A-type La2O3, manganese substituting for lanthanum, charge +1, spin 3/2, about Cs symmetry, nucleus: La with 7 O at 2.36 to 2.70 Å, 3.95 Å from the atom with the most spin, mean of 2 alike | PBEsol on HSE06 geometries (remark: hardly checked against measurements for such a metal; this charge is never the stable one; the isotropic part lacks core polarization) | ¹³⁹La isotropic hyperfine coupling constant 0.33 MHz | ¹³⁹La dipolar hyperfine term A_dip (A∥ = A_iso + 2A_dip) -0.32 MHz
reaction Ni(CH2CHCH2)(Cp)* → Ni(Cp)* + CH2CHCH2* on Ni-terminated δ-Ni2Si(100) (axes b < a < c) precovered with 22.9 Ni per nm², 1.05 nm² cell | harmonic transition-state theory on RPBE//rev-vdW-DF2 (remark: an adsorbate's ring lies on the surface, and has nearly left its metal; an adsorbed state may be short-lived; the barrier may be too high, as the path starts above the reactants' lowest state; the program warned about an electronic state; no saddle was found on the path; may be too fast, as any rise to the separated fragments isn't counted) | log₁₀ of the forward rate constant kf (s⁻¹) at 200 °C 9.9 | log₁₀ of the forward rate constant kf (s⁻¹) at 300 °C 10.5 | log₁₀ of the forward rate constant kf (s⁻¹) at 400 °C 11.0
monoclinic ZrO2 (P2_1/c, no. 14), chlorine–vacancy defect pair (Cl_O–V_O), charge +2, spin 1/2, on the O site with 3 Zr at a mean 2.09 Å and the O site with 3 Zr at a mean 2.09 Å, about C1 symmetry, nucleus: Zr with 6 O at 2.05 to 2.27 Å, with the most spin | r2SCAN on HSE06 geometries (remark: hardly checked against measurements for such a metal; much of the isotropic part may be the PAW potential's error; the isotropic part is numerically unsure by about 3 MHz; the orbital term is left out, and may be large; the isotropic part lacks core polarization; in a test radical the isotropic part was over 25% off the all-electron value) | isotropic component of the ⁹¹Zr hyperfine tensor -31.1 MHz
amorphous Si2N2O terminated with 1.7 NH2, 3.4 OH and 3.4 NH groups per nm², etch step (*NH)2(*O)Si(OH) + HF(g) + NH3(g) → (*NH)2(*O)SiF + H2O(g) + NH3(g) (HF replacing OH, with NH3 as the proton's relay), at the Si that starts bonded to O at 1.62, O at 1.66, N at 1.70 and N at 1.73 Å, whose 1.62 Å bond breaks, 1.18 nm² cell | RPBE//r2SCAN+rVV10 (remark: not checked against measurements; a proton is already shared or passed in the adsorbed state; one patch of a glass that a learned potential made; one site of one small amorphous model; the surface is metastable, as it has a lower form) | combined adsorption energy E_ads of both molecules in the pre-reaction complex (negative if favourable) -0.97 eV
antiferrodistortive SrTiO3, gold substituting for titanium, net spin 0 μB at charge +1 and 1 μB at charge 0 | HSE06 (remark: one charge is never the lowest (negative U); the carrier changes its orbital on the way; depends on the cell's size; may include a distortion of the host itself; from an extrapolated curve; such barriers missed their lab check, and real ones can be far lower) | classical thermal barrier for electron capture from the 1D configuration-coordinate model, starting charge state +1 0.00 eV
PtAl2 (Fm-3m, no. 225), fluorite-type structure, in tension along [221], other stresses relaxed | r2SCAN | strain energy at 1% tensile strain 0.7 meV per atom | strain energy at 2.5% tensile strain 4.3 meV per atom | strain energy at 5% tensile strain 17.1 meV per atom | strain energy at 7.5% tensile strain 37.6 meV per atom | strain energy at 10% tensile strain 63.9 meV per atom
single Zr atom adsorbed at a close-packed step of Pt(100) | r2SCAN+rVV10 (remark: this method missed its lab check on barriers; the adatom is metastable, as it's lower once it enters or rearranges the surface; the program warned about an electronic state) | hop barrier on the terrace at the top of the step 1.429 eV | step-descent barrier by hopping, from the upper step edge 1.754 eV | ES barrier for descent by hopping, E_saddle(step) − E_saddle(terrace) 0.707 eV | activation energy for step descent via the exchange mechanism, starting at the upper edge 0.469 eV | ΔEES for the exchange mechanism, ETS(descent) − ETS(terrace) -0.578 eV
O vacancy complexed with added fluorine near the interface of a Si4O5N2 film with its Si(001) substrate, 4.7 Å into the amorphous Si4O5N2 from interface 1 | HSE06 (remark: one site in one model; not checked against measurements) | passivation energy relative to F2 molecules (negative if exothermic) with the Fermi level at Si midgap -5.00 eV | passivation energy with HF, releasing 1/2 H2 (negative if exothermic, Fermi level at Si midgap) -2.09 eV
P-4m2 phase of GaAlAs2 with silicon substituted for 3.12% of its arsenic atoms (6.8×10²⁰ dopants per cm³), ordered alloy, periodic array of neutral dopants, at the undoped r2SCAN lattice, no spin-orbit coupling | r2SCAN (remark: the same calculation in HSE06 missed its lab check) | Burstein–Moss shift ΔEBM (undoped host, rigid bands, same hole concentration) 0.266 eV | optical effective mass m*_opt (undoped host, rigid bands, same hole concentration) 0.484 m_0 | unscreened Drude plasma frequency of the pure host with equivalent rigid-band hole doping 1.40 eV
m-HfO2(001)/a-SiO2 heterostructure, O atom (bonded to 1 H at 1.03 Å, 1 Si at 1.63 Å and 1 Hf at 2.17 Å; bonded to the added H; 0.8 Å into the amorphous SiO2 from the interface) at interstitial H (charge +1; 0.6 Å into the amorphous SiO2 from the interface) in a stack | HSE06 ΔSCF (remark: atoms' shifts narrowly missed their lab check; one small model of the interface; includes this model's interface dipole) | shift in the oxygen 1s binding energy from its average in the interior of the monoclinic HfO2 in the structure without the defect 2.57 eV
4H-SiC (P6_3mc, no. 186), cadmium substituting for carbon, 4H polytype, hexagonal (h) C site, neutral, 2 unpaired electrons, 1e20 defects/cm³ | r2SCAN + T-matrix and Boltzmann transport (remark: this method missed its lab check; leaves out scattering by the defect's spin or reorientation) | avg. phonon-defect scattering rate (ΔIFC only, f = 2 THz) 0.73 ns⁻¹ | avg. phonon-defect scattering rate (ΔIFC only, f = 3 THz) 4.4 ns⁻¹ | avg. phonon-defect scattering rate (ΔIFC only, f = 4 THz) 22 ns⁻¹ | avg. phonon-defect scattering rate (ΔIFC only, f = 6 THz) 290 ns⁻¹ | avg. phonon-defect scattering rate (ΔIFC only, f = 8 THz) 200 ns⁻¹ | avg. phonon-defect scattering rate (ΔIFC only, f = 12 THz) 150 ns⁻¹
amorphous SiO2 with 4.1 OH/nm², gain peak (mostly the antisymmetric deformation of CH3 bonded to O) in the infrared difference spectrum (after less before, reacting groups only, field normal to the surface, 20 cm-1 line width) of the step O-H* + SiMe3(OMe) → O-SiMe2(OMe)* + CH4, 1.5 nm² cell | r2SCAN+rVV10 (remark: such values missed their lab check in r2SCAN+rVV10; one small patch, and a learned potential made the glass; the product may have lower forms) | harmonic frequency 1482 cm^-1
gaseous GaCl2(hfac), name: dichloro(hexafluoroacetylacetonato)gallium | G0W0@ωB97X-D3(BJ)//ωB97X-D3(BJ) (remark: not checked against measurements) | negative of the energy of occupied level 26 relative to vacuum, counted from the highest, degenerate levels grouped 25.5 eV | negative of the energy of occupied level 27 relative to vacuum, counted from the highest, degenerate levels grouped 27.2 eV | negative of the energy of occupied level 28 relative to vacuum, counted from the highest, degenerate levels grouped 27.4 eV | negative of the energy of occupied level 29 relative to vacuum, counted from the highest, degenerate levels grouped 28.0 eV | negative of the energy of occupied level 30 relative to vacuum, counted from the highest, degenerate levels grouped 28.0 eV | negative of the energy of occupied level 31 relative to vacuum, counted from the highest, degenerate levels grouped 34.1 eV
InAl3As4 (P-43m, no. 215), silicon substituting for arsenic, an ordered alloy | HSE06 | dNN(Si–Al) at q = 0 2.44 Å | silicon displacement from the lattice site in the 0 charge state 0.09 Å
wurtzite GaN (P6_3mc, no. 186), oxygen–vacancy defect pair (O_N–V_N), net spin 0 μB at charge +2 and 1 μB at charge +1, in a metastable form at charge +2 | HISS + one-dimensional multiphonon theory with HSE06 coupling (remark: the pair isn't bound at some charges; from an extrapolated curve; such values missed their lab check badly, and real capture can be far faster) | σn (direct multiphonon, 300 K, q = +2) 2.6e-14 cm²
H/Si0.5Ge0.5(100)-(2×1) with two H per dimer, one on each atom, F atom (in F5W; bonded to W; one of 5 alike) of the adsorbed product of the step Si-H* + WF6 → Si-WF5* + HF, coverage 0.82 per nm² | r2SCAN+rVV10 (remark: one random arrangement of the alloy; the product may have lower forms) | d_F-W 1.86 Å | height above the topmost non-hydrogen atom of the adsorbate-free surface 2.1 Å
amorphous HfOF2, reaction Hf* + 4 F* + SiH4(g) → Hf vacancy + HfHF3(g) + SiH3F(g) at a top Hf atom (originally bonded to 6 F), 1.39 nm² cell | r2SCAN+rVV10 (remark: this method missed its lab check on which materials etch; one site of one small amorphous model) | overall reaction energy, normalised to the number of atoms removed 3.95 eV
zinc-blende GaP (F-43m), Ga on P's site, in its lowest form at each charge | HSE06 (remark: not checked against measurements) | Fermi level above EV at which the stable charge state changes between -1 and -2, for a hydrostatic volume change of -1.5% 1.220 eV | Fermi level above EV at which the stable charge state changes between -1 and -2, for a hydrostatic volume change of +1.5% 1.205 eV | thermodynamic transition level -1/-2 above the valence band edge for -2% biaxial strain on (001), in the most stable defect orientation 1.215 eV | thermodynamic transition level -1/-2 above the valence band edge for +2% biaxial strain on (001), in the most stable defect orientation 1.127 eV | ε(-1/-2) − E_VBM for the lowest-energy orientation under [110] uniaxial stress at -1% strain 1.203 eV | ε(-1/-2) − E_VBM for the lowest-energy orientation under [110] uniaxial stress at +1% strain 1.196 eV
the aqueous cleavage of the Si-Si bond of SiH3-SiH3 (a cluster model of silicon) by F⁻, 6 further explicit waters, etchant at 1 mol/L, associative path | r2SCAN-D4/SMD//B3LYP-D4 (remark: this method missed its lab check) | Gibbs energy change ΔG for forming the prereaction complex from the separated reactants at 25 °C 22.0 kJ mol⁻¹ | G_rel of the 1st TS (forming Si–F bond, 25 °C, zero at separated reactants) 62.7 kJ mol⁻¹ | free energy of intermediate 1 (adduct) at 25 °C with respect to the separated reactants 54.5 kJ mol⁻¹ | Gibbs free energy of the second intermediate (bond cleaved, new group on the central atom) relative to the separated reactants at 25 °C 90.5 kJ mol⁻¹ | free-energy change for forming the third intermediate (cleaved bond, new group at the reaction centre) from the separated reactants at 25 °C 86.1 kJ mol⁻¹ | free energy of the product complex with respect to the isolated reactants at 25 °C -33.5 kJ mol⁻¹
gaseous SiF3(iPr-amd), name: (N,N'-diisopropylacetamidinato)trifluorosilane | ωB97M-V//ωB97X-D3(BJ) (remark: not checked against measurements; the ion is at best metastable; a dipole-bound anion wouldn't show in this basis) | EA_adiab -0.06 eV
amorphous In-Ga-Zn-O (In:Ga:Zn = 2:1:3), Zn atom (neighbours O at 1.88 and 1.94 Å; H at 1.66 Å; nearest metal Zn at 2.87 Å; 1.66 Å from the defect) at an O vacancy with one H 3.0 Å away (charge 0; as H on metal; the missing O was bonded to 2 In and 2 Zn; the metals nearest to the vacant site are In at 1.8 Å, Zn at 2.1 Å, Zn at 2.1 Å, Zn at 2.5 Å and Zn at 3.4 Å) | r2SCAN (remark: a learned potential made the glass; the structure isn't a minimum in HSE06; this form is never the stable one in HSE06) | local s spin magnetization inside the PAW sphere 0.013 electrons | l = 1 projected spin population in the atom's PAW augmentation sphere 0.026 electrons | d-orbital spin population in the atom's PAW sphere 0.009 electrons
WS2, W PKA, 2H polytype, bonded to 6 S, 150-atom cell at 0 K, at r2SCAN+rVV10's lattice, kicked along [-1 0.52 0.48 0.11], 36° from pointing at a bonded neighbour, on a line that passes 0.9 Å from the W atom 3.0 Å ahead | r2SCAN molecular dynamics (remark: not checked against measurements; from the kinematics of one head-on collision with a free atom) | minimum xenon ion kinetic energy to reach the recoil threshold for any stable defect 35.2 eV | threshold electron energy for any lasting knock-on damage 1270 keV
In-Zn-O in the amorphous phase (In:Zn at. ratio 5:1), O atom (bonded to 3 In and 1 Zn; 2.74 Å from the defect) at an O vacancy holding one H (charge +1; as H on metal; the missing O was bonded to 2 In and 1 Zn; nearest metals Zn at 1.9 Å, In at 2.2 Å, In at 2.6 Å, Zn at 2.7 Å and In at 3.3 Å) | r2SCAN (remark: such values missed their lab check; a learned potential made the glass; includes a lasting rearrangement of the glass) | ¹⁷O C_Q 2.19 MHz | asymmetry parameter η of the electric field gradient tensor 0.22
clean (11-20) surface of AlN, neutral S atom on N's site, 1.07 nm² cell | HSE06-D3(BJ)//r2SCAN+rVV10 (remark: its k-points omit Γ, so the gap may be too wide; the reference has a trapped carrier, so it depends on that one's depth) | calculated gap of the thin slab with its surface states (with S in the third atomic layer) 1.26 eV | highest occupied level of the slab (with S in the third atomic layer, relative to vacuum) -3.52 eV | lowest unoccupied level of the slab (with S in the third atomic layer, relative to vacuum) -2.25 eV | calculated gap of the thin slab with its surface states (with S in the fourth atomic layer) 1.23 eV | highest occupied level of the slab (with S in the fourth atomic layer, relative to vacuum) -3.50 eV | lowest unoccupied level of the slab (with S in the fourth atomic layer, relative to vacuum) -2.27 eV